First-principles data

- ordered In0.25Al0.75As (space group No. 215), substitutional rhenium impurity at the aluminum site (Re(Al)), ordered alloy: DD-RSH-CAM (remark: spin-orbit coupling matters here, and is left out; less sure for a partly filled d or f shell; a charge may not be stable) (2+/1+) level relative to the valence band maximum 0.25 eV, (2+/1+) level's depth below the conduction band minimum 2.00 eV
- a shorted capacitor of polar (Pca21) HfO2 (001) between Ta-ended TaC(111) electrodes, 8 cation planes thick, rock-salt TaC strained to fit the film, abrupt single-domain model, polarization counted from cubic fluorite: TASK on r²SCAN+rVV10 geometries (remark: not checked against measurements) internal electric field along the film normal (positive along the polarization) 4.9 MV/cm
- c-boron nitride, carbon–carbon complex (C(N)–C(B)), charge +1, spin 1/2, about Cs symmetry, nucleus: N with 4 B at 1.53 to 1.58 Å, 2.65 Å from the atom with the most spin: DD-PBE0 on HSE06 geometries ¹⁴N isotropic hyperfine coupling constant 1.30 MHz, nitrogen-14 anisotropic hyperfine parameter (A∥ − a)/2 2.16 MHz, e²Qq/h (¹⁴N) 0.40 MHz, Voronoi spin population of the atom 0.031 electrons
- clean, distorted cubic TaN(100) surface, surface Ta atom (bonded to 5 N, and to Cl and Ta of the adsorbate; 0.5 Å below the adsorbate-free surface's top heavy atom; one of 2 alike) beside intact adsorbed TaCl5, coverage 0.65 × 10¹⁴ cm⁻²: PBEsol ΔSCF on r²SCAN+rVV10 geometries (remark: its lab check passed, but had no case like this; the thin slab distorts; the surface is metastable, as it has a lower form; the slab is probably too thin, so it may be 0.4 eV off) Ta 4f7/2 chemical shift referenced to the substrate's own Ta 4f7/2 line -0.19 eV
- B4 zinc oxide, lithium–indium complex (Li(Zn)–In(Zn)), in the q = 0 charge state: r2SCAN meta-GGA q_Bader(Zn) for one atom 3.8 Å from the defect center 1.27 e, average partial charge from Bader analysis of 2 zinc atoms 4.2 Å away from the defect center 1.27 e, average partial charge from Bader analysis of 2 zinc atoms 4.5 Å away from the defect center 1.27 e, q_Bader(O) for one atom 4.5 Å from the defect center -1.27 e
- gas-phase dissociative ionization e⁻ + GeH2(NMe2)2 → GeH2(NMe2) + NMe2⁺ (rearranged) + 2 e⁻: r²SCAN-D4//ωB97X-D3(BJ) (remark: not checked against measurements) reaction threshold energy from thermochemistry at 0 K 8.63 eV
- the reaction SiH3N(CH3)2* → SiH2N(CH3)2* + H* on Si-terminated tetragonal MoSi2(112) precovered with 8.1 CO per nm², 1.24 nm² cell: harmonic transition-state theory on rev-vdW-DF2 (remark: this method missed its lab check on clean surfaces' barriers; the layer has a lower arrangement that the search missed; the surface itself rearranges; counts from the reactant's rearranged layer; the top may be too high, as its layer is in a higher form than the reactant's; may include a further rebuilding of the surface; only an estimate, as no saddle converged; may be too fast, as any rise to the separated fragments isn't counted) log10 of the reactive sticking coefficient at 300 °C, neglecting site blocking by the layer -10.1
- glassy Ga2O3, Ga atom (neighbours O at 1.90, 1.91, 1.97 and 2.05 Å; H at 1.57 Å; nearest metal Ga at 3.04 Å; 1.57 Å from the defect) at interstitial H (charge -1; as H on metal; nearest metals Ga at 1.6 Å, Ga at 2.5 Å, Ga at 3.0 Å, Ga at 3.2 Å and Ga at 3.3 Å): LAK ΔSCF on r²SCAN geometries (remark: not checked against measurements; a learned potential made the glass; usually not the lowest form at this charge; includes a lasting rearrangement of the glass; without the cell's charged background, about 0.2 eV higher per unit of positive charge) ΔEB(Ga 2p) with respect to the pristine-film Ga average -0.66 eV
- gaseous MoH(CO)4, name: tetracarbonylhydridomolybdenum: G0W0@ωB97X-D3(BJ)//ωB97X-D3(BJ) (remark: not checked against measurements) binding energy of occupied level 13 counted down from the HOMO, degenerate levels counted once 34.6 eV
- alpha-germanium, oxygen–phosphorus complex (O(i)–P(Ge)), at the measured lattice, charge +1, Cs symmetry, local vibrational mode: the 3rd highest of 4: RPBE harmonic mode frequency ω (64-site supercell, Brillouin zone sampled at one point) 375 cm-1
- glassy InGaZnO4, O atom (bonded to 1 In, 1 Ga and 1 Zn; 2.63 Å from the defect) at an O vacancy with one H 4.1 Å away (charge -1; as H on metal; the missing O was bonded to 2 Ga and 1 Zn; the metals nearest to the vacant site are In at 2.0 Å, In at 2.1 Å, In at 2.4 Å, Ga at 2.8 Å and Ga at 3.5 Å): r2SCAN meta-GGA (remark: not checked against measurements; a learned potential made the glass; it may ionize in a larger cell; metals trap two of the electrons, and in HSE06 such forms are almost never as stable as charge +1; without the cell's charged background, about 0.2 eV higher per unit of positive charge; with the core hole its sign may differ) O 1s XPS binding energy shift (initial-state approximation) referenced to the mean of all O sites in the defect-free film -0.01 eV, O 1s binding energy shift in the initial-state approximation, relative to the same atom without the defect -0.40 eV
- Al(N(CH3)2)2(acac) adsorbed on Al-terminated NiAl(100), acac: acetylacetonate: detailed balance with unit sticking on rev-vdW-DF2 (remark: this method missed its lab check on binding energies) log10(k_des/s⁻¹) at 200 °C -21.7, log10(k_des/s⁻¹) at 300 °C -14.1, log10(k_des/s⁻¹) at 400 °C -8.8
- amorphous In2O3, reaction In-O + NH3 → In-NH2 + H-O of one molecule with one In-O bond, mean over 3 typical bonds: r²SCAN on r²SCAN+rVV10 geometries (remark: the same calculation in r2SCAN+rVV10 missed its lab check on reaction energies; a learned potential made the glass; the search is unsure in glasses with a metal; at some sites the attacked bond doesn't fully break; at some sites it includes a lasting rearrangement of the glass) energy of reaction from the separated gas molecule and glass, negative when energetically favored 2.04 eV
- (001)-oriented polar orthorhombic Hf0.5Zr0.5O2 (space group Pca2_1) between short-circuited nitrogen-terminated TiN(111) electrodes, 8 cation planes thick, ordered alloy, rock-salt TiN strained to fit the film, abrupt single-domain model, polarization counted from cubic fluorite, with 1/2 O added and 1/2 H added for each outermost cation at its top interface, polarized away from the top interface: LDA on r²SCAN+rVV10 geometries (remark: not checked against measurements; an electrode reconstructed; an electrode reconstructed in the reference capacitor; includes any change in the interface's reconstruction) interface hydroxylation energy per OH relative to the stoichiometric interface, from O2 and H2 at 0 K, uncorrected -3.94 eV per OH added
- GaN(10-10) (clean surface), surface Ga atom (bonded to 3 N, and to Cl of the adsorbate; level with the adsorbate-free surface's top heavy atom) beside intact adsorbed AlMe2Cl, coverage 1.01 × 10¹⁴ cm⁻²: HSE06 ΔSCF on r²SCAN+rVV10 geometries (remark: its lab check passed, but had no case like this; at best metastable, as a reacted form is lower) Ga 2p3/2 chemical shift referenced to the substrate's own Ga 2p3/2 line 0.89 eV
- amorphous oxide of In and Ga in the atomic ratio 1:5, Ga atom (bonded to 4 O; 3.71 Å from the defect) (the higher in coupling of 2 such) at interstitial H (charge +1; as a hydroxyl; nearest metals Ga at 2.5 Å, Ga at 2.6 Å, In at 2.8 Å, Ga at 2.8 Å and In at 2.9 Å): r2SCAN meta-GGA (remark: such values missed their lab check; a learned potential made the glass) NQCC C_Q for Ga-71 7.9 MHz, EFG tensor asymmetry 0.59
- CH3Br* → CH3* + Br* on Hf/N-terminated HfN(100): harmonic transition-state theory on rev-vdW-DF2 (remark: this method missed its lab check on barriers; no saddle, as the path falls straight to the products; a reactant or product has no intact minimum) log10 of the reverse rate constant in s⁻¹ at 300 °C, per site at unit coverages -10.3
- reaction OsOF4(g) + e⁻ → OsF4(g) + O⁻(g): CCSD(T)//ωB97X-D3(BJ) (remark: not checked against measurements; some of this molecule's thresholds have a large triples correction; a ground state's spin is unsure) reaction threshold energy from thermochemistry at 0 K 3.35 eV
- initially bare Al(111), then modified (added Cl: 14.5 per nm²), recoil ejection of Cl from the surface, kick along the outward normal to the Cl atom, which has 1 Cl-Al bond to the surface and is outermost, 0.83 nm² cell at 0 K: r2SCAN meta-GGA (remark: this method missed its lab check on differences between elements' cohesive energies) rigid dissociation energy for loss of neutral Cl (no atoms relaxed) 5.01 eV
- clean Ti(0001), surface Ti atom (bonded to 12 Ti, and to W of the adsorbate; 0.6 Å below the adsorbate-free surface's top heavy atom) beside the adsorbed product of the step WCl5 → WCl4* + Cl*, coverage 0.84 × 10¹⁴ cm⁻²: RPBE ΔSCF on r²SCAN+rVV10 geometries (remark: its lab check passed, but had no case like this; the product may have lower forms) Ti 2p3/2 binding energy (referenced to the Fermi level, calibrated to one measured line) 453.09 eV, Ti 2p3/2 chemical shift referenced to the substrate's own Ti 2p3/2 line -0.64 eV
- α-AlF3(01-12) with one added AlF3 unit, ligand transfer F* + In(CH3)3 → CH3* + InF(CH3)2, which hands CH3 to the added Al atom (originally bonded to 5 F), 1.92 nm² cell: r²SCAN+rVV10 (remark: the saddle covers only part of the step) Bader atomic charge of the reacting aluminum atom in the transition-state structure 2.63 e, Bader atomic charge of the reacting fluorine atom in the transition-state structure -0.87 e, Bader atomic charge of the reacting indium atom in the transition-state structure 1.32 e, Bader atomic charge of the reacting carbon atom in the transition-state structure -0.55 e
- corundum (aluminum oxide), hydrogen–zinc complex (H(i)–Zn(Al)), spin-polarized, total moment 0 μB at charge state 0 and 1 μB at charge state -1, not the lowest-energy structure but a metastable one at charge state -1: HSE06 hybrid DFT (remark: one charge is never the lowest (negative U); from an extrapolated curve; such values missed their lab check) reorganization energy in charge state -1, from the optimized geometry of charge state 0 4.11 eV
- reaction SiH2I2* → SiHI2* + H* on Si-terminated MnP-type RhSi(011) (axes b < a < c) precovered with 4.4 CH2CHCH2 per nm², surface cell area 1.58 nm²: r²SCAN+rVV10//rev-vdW-DF2 (remark: the same calculation in rev-vdW-DF2 missed its lab check on clean surfaces' barriers; the layer rearranges into a higher form than its reference, and a lower one may exist; the barrier may be too low, as DFT didn't follow the whole path) ETS − E(separately adsorbed products) 2.13 eV
- w-aluminum nitride, substitutional osmium impurity at the aluminum site (Os(Al)), M_tot = 1 μ_B at q = 0, M_tot = 2 μ_B at q = -1: HSE06 hybrid DFT (remark: such barriers missed their lab check, and real ones can be far lower) height of the crossing point above the initial-state minimum in the configuration coordinate diagram, electron capture at q = 0 0.43 eV, Marcus-theory energy barrier to electron capture, initial charge 0 0.39 eV